DFT-PBEsol gives ScCo2Si2 [I4/mmm] a phonon-limited resistivity at 300 K along the best direction of 10.56 μΩ cm, a ratio of the highest to the lowest resistivity by direction of 2.14 and a resistivity at 300 K of a square wire 8 nm wide of 20.1 μΩ cm.
DFT-r2SCAN gives BaSnH [Cmcm] a phonon-limited resistivity at 300 K along the best direction of 33.64 μΩ cm, a ratio of the highest to the lowest resistivity by direction of 5.05, a phonon-limited resistivity at 77 K by Ziman's formula in r2SCAN of 14.69 μΩ cm, a rise of the phonon-limited resistivity with temperature at 300 K in r2SCAN of 0.35 % per K, a Drude lifetime of the electrons at 300 K in r2SCAN of 8.0 fs and a plasma energy in r2SCAN of 3.06 eV.
DFT-r2SCAN gives CsRuHgAs [P4/nmm] a phonon-limited resistivity at 300 K along the best direction of 30.58 μΩ cm, a ratio of the highest to the lowest resistivity by direction of 93.62, a phonon-limited resistivity at 77 K by Ziman's formula in r2SCAN of 10.61 μΩ cm, a rise of the phonon-limited resistivity with temperature at 300 K in r2SCAN of 0.34 % per K, a Drude lifetime of the electrons at 300 K in r2SCAN of 10.6 fs and a plasma energy in r2SCAN of 3.18 eV.
DFT-PBEsol predicts that Ti2TlC MAX phase has a phonon-limited resistivity at 300 K along the best direction of 8.35 μΩ cm, a ratio of the highest to the lowest resistivity by direction of 4.73, a phonon-limited resistivity at 77 K by Ziman's formula of 1.15 μΩ cm, a rise of the phonon-limited resistivity with temperature at 300 K of 0.42 % per K, a Drude lifetime of the electrons at 300 K of 34.3 fs and a plasma energy in PBEsol of 3.55 eV.
DFT-PBEsol gives CsCl-type NiAl a phonon-limited resistivity at 300 K along the best direction of 5.55 μΩ cm, a ratio of the highest to the lowest resistivity by direction of 1.00, a phonon-limited resistivity at 77 K by Ziman's formula of 0.79 μΩ cm, a rise of the phonon-limited resistivity with temperature at 300 K of 0.371 % per K, a Drude lifetime of the electrons at 300 K of 16.9 fs and a plasma energy in PBEsol of 7.23 eV.
DFT-r2SCAN predicts that LaGa2Al2 [I4/mmm] has a phonon-limited resistivity at 300 K along the best direction of 15.91 μΩ cm, a ratio of the highest to the lowest resistivity by direction of 1.55, a phonon-limited resistivity at 77 K by Ziman's formula in r2SCAN of 3.44 μΩ cm, a rise of the phonon-limited resistivity with temperature at 300 K in r2SCAN of 0.36 % per K, a Drude lifetime of the electrons at 300 K in r2SCAN of 8.4 fs and a plasma energy in r2SCAN of 5.28 eV.
DFT-PBEsol gives BaCu [P63/mmc] a phonon-limited resistivity at 300 K along the best direction of 23.62 μΩ cm, a ratio of the highest to the lowest resistivity by direction of 1.34 and a resistivity at 300 K of a square wire 8 nm wide of 47.4 μΩ cm.
DFT-PBEsol predicts that L12 ScAl3 [Pm-3m] has a phonon-limited resistivity at 300 K along the best direction of 6.39 μΩ cm, a ratio of the highest to the lowest resistivity by direction of 1.00, a phonon-limited resistivity at 77 K by Ziman's formula of 0.47 μΩ cm, a rise of the phonon-limited resistivity with temperature at 300 K of 0.41 % per K, a Drude lifetime of the electrons at 300 K of 23.0 fs and a plasma energy in PBEsol of 5.77 eV.